r2SCAN run on tetragonal CsRbCaCl4 [No. 107] finished: unit-cell edge length a = 5.354 Å, c = 16.94 Å, crystallographic density Dx = 2.738 g/cm^3, mean nearest-neighbor separation = 2.879 Å, minimum interatomic distance = 2.678 Å
r2SCAN run on tetragonal ScCo4Sn2Ge4 [No. 121] finished: unit-cell edge length a = 6.486 Å, c = 8.308 Å, crystallographic density Dx = 7.685 g/cm^3, mean nearest-neighbor separation = 2.376 Å, minimum interatomic distance = 2.274 Å
r2SCAN run on tetragonal Ta3W4Mo [No. 123], Bi_Ta (site 2 of 2), sublattice concentration 1/12 finished: density of states N(E) averaged over approximately EF ± 0.4 eV = 0.561 states/eV per atom
GAM run on (010)-oriented monoclinic Sr2Pt2In surface [No. 15], film 5.9 angstroms in thickness finished: density of states N(E) averaged over approximately EF ± 0.2 eV = 0.587 states/eV per atom